Crystal	Symmetry	System	Theory	Remark	Result
rhombohedral bismuth telluride	-	Si replacing Bi (Si_Bi)	DD-RSH-CAM	spin-orbit coupling matters here, and is left out; this method missed its lab check	(+1/-1) thermodynamic transition level above the valence band edge 0.22 eV; (+1/-1) thermodynamic transition level below the conduction band edge 0.48 eV
amorphous GaZnO_x (Ga/Zn = 2/1)	-	O atom (bonded to 2 Ga and 2 Zn; 2.73 Å from the defect) at an O vacancy (charge +2; the missing O was bonded to 3 Ga; nearest metals Ga at 2.7 Å, Ga at 2.7 Å, Ga at 3.3 Å, Zn at 3.3 Å and Ga at 3.3 Å)	LAK on r2SCAN geometries	such values missed their lab check; a learned potential made the glass	nuclear quadrupole coupling constant C_Q of ¹⁷O -4.45 MHz
amorphous In2O3	-	O atom (bonded to 3 In; 2.20 Å from the defect) at interstitial H (charge -1; as a hydroxyl; nearest metals In at 2.7 Å, In at 2.8 Å, In at 2.9 Å, In at 3.2 Å and In at 3.7 Å)	DFT-r2SCAN	not checked against measurements; a learned potential made the glass; metals trap two of the electrons, and in HSE06 such forms are almost never as stable as charge +1; without the cell's charged background, about 0.2 eV higher per unit of positive charge; with the core hole its sign may differ	O 1s binding energy shift in the initial-state approximation, relative to the O mean in the pristine film -0.15 eV; initial-state O 1s core-level shift (CLS) from the same atom's binding energy in the pristine structure 0.54 eV
α-quartz SiO2	P3221	Zr on Si's site next to interstitial O, charge +1, spin 1/2, about C1 symmetry, nucleus: O with 1 O at 1.31 Å and 1 Zr at 2.32 Å, part of the defect and with the most spin	DD-PBE0 on HSE06 geometries	-	a_iso(¹⁷O) -67.8 MHz; A_dip(¹⁷O) (A∥ = A_iso + 2A_dip) -117 MHz; CQ(¹⁷O) 17.7 MHz; spin-up minus spin-down electron count in the atom's Voronoi cell 0.681 electrons